HCOO* on O-precovered Ru(10$\bar{1}$5), 8.9 O nm⁻², 1.35 nm² cell | rev-vdW-DF2 (remark: the search may have missed a lower arrangement of the layer) | shortest O–Ru bond length between adsorbate and surface 2.09 angstrom | intramolecular O–C bond length of the adsorbed species 1.27 angstrom | intramolecular C–H bond length of the adsorbed species 1.10 angstrom